First-principles data

Formula  Case  Theory  Remark  Result
Fd-3m Ge_(1−x)Al_x with x = 1.56% (6.8×10²⁰ substitutional Al atoms per cm³)  neutral dopants in a periodic supercell, undoped r2SCAN lattice parameters, without SOC, CBM taken at L  r²SCAN  the same calculation in HSE06 missed its lab check  rise of the absorption edge (undoped host with as many holes in jellium) 0.644 eV; optical effective mass (undoped host with as many holes in jellium) 0.288 m_e; unscreened plasma energy (undoped host with as many holes in jellium) 1.81 eV
InGaZnO4 (R3m) with Hf on 25% of the In sites (3.1×10²¹ cm⁻³)  crystal with Ga and Zn in separate layers, periodic array of neutral dopants, at the undoped r2SCAN lattice, no spin-orbit coupling  LAK on r2SCAN geometries  the same calculation in HSE06 missed its lab check  rise of the absorption edge (undoped host with as many electrons in rigid bands) 1.960 eV; optical effective mass (undoped host with as many electrons in rigid bands) 0.646 m_e; unscreened plasma energy (undoped host with as many electrons in rigid bands) 2.56 eV
Zn-substituted GaAs (F-43m, 3.7% Zn occupancy on the Ga site, 8.1×10²⁰ cm⁻³)  periodic neutral impurities, r2SCAN lattice of the undoped host, spin-orbit coupling neglected  HSE06 on r2SCAN geometries  this method missed its lab check  rise of the absorption edge 0.428 eV; optical effective mass of the holes 0.406 m_e; unscreened plasma energy 1.66 eV
Ge (Fd-3m) with Al on 0.463% of the Ge sites (2.0×10²⁰ cm⁻³)  periodic array of neutral dopants, at the undoped r2SCAN lattice, no spin-orbit coupling, conduction band edge taken at L  LAK on r2SCAN geometries  the same calculation in HSE06 missed its lab check  rise of the absorption edge (undoped host with as many holes in rigid bands) 0.282 eV; optical effective mass (undoped host with as many holes in rigid bands) 0.268 m_e; unscreened plasma energy (undoped host with as many holes in rigid bands) 1.02 eV
InAs (F-43m) at 6.25% Te occupancy of the As site (1.1×10²¹ Te atoms per cm³)  periodic impurity array (q = 0), undoped r2SCAN+rVV10 latt. params., w/o SOC  r²SCAN  the same calculation in HSE06 missed its lab check  rise of the absorption edge (undoped host with as many electrons in rigid bands) 1.569 eV; optical effective mass (undoped host with as many electrons in rigid bands) 0.256 m_e; unscreened plasma energy (undoped host with as many electrons in rigid bands) 2.45 eV
InAs (F-43m) at 6.25% Cd occupancy of the In site (1.1×10²¹ Cd atoms per cm³)  periodic impurity array (q = 0), undoped r2SCAN+rVV10 latt. params., w/o SOC  r²SCAN  the same calculation in HSE06 missed its lab check  rise of the absorption edge 0.552 eV; optical effective mass of the holes 0.503 m_e; unscreened plasma energy 1.75 eV
Fd-3m Ge_(1−x)Tl_x with x = 0.781% (3.4×10²⁰ substitutional Tl atoms per cm³)  neutral dopants in a periodic supercell, undoped r2SCAN lattice parameters, without SOC, CBM taken at L  TASK on r2SCAN geometries  the same calculation in HSE06 missed its lab check  rise of the absorption edge (undoped host with as many holes in rigid bands) 0.450 eV; optical effective mass (undoped host with as many holes in rigid bands) 0.249 m_e; unscreened plasma energy (undoped host with as many holes in rigid bands) 1.38 eV
Mg-substituted GaAs (F-43m, 1.56% Mg occupancy on the Ga site, 3.4×10²⁰ cm⁻³)  periodic neutral impurities, r2SCAN lattice of the undoped host, spin-orbit coupling neglected  TASK on r2SCAN geometries  the same calculation in HSE06 missed its lab check  rise of the absorption edge (undoped host with as many holes in rigid bands) 0.284 eV; optical effective mass (undoped host with as many holes in rigid bands) 0.385 m_e; unscreened plasma energy (undoped host with as many holes in rigid bands) 1.11 eV